{"compound": "ZnCd5Se2Te4", "space_group": "P3m1", "method": "vdW-DF-C09", "electron band mass [m0]": 0.05}
{"compound": "HfNbSeSTe2", "space_group": "P3m1", "system": "2 + 2 superlattice", "method": "rVV10", "bulk elastic modulus [GPa]": 35}